First-principles data

With r2SCAN meta-GGA, we obtain for a random bcc W0.75Mo0.25 alloy an average Bader charge of W of -0.04 e and an average Bader charge of Mo of 0.13 e.